| Crystal | Symmetry | Case | Theory | net μ_spin per cell [μ_B] | Maximum spin magnetic moment on a single atom [μ_B] |
|---|---|---|---|---|---|
| Ag4CdGe2S7 | Cc | Br substituting for S (site 6 of 7), 1 in 14 | SOGGA11 | 0.993 | 0.211 |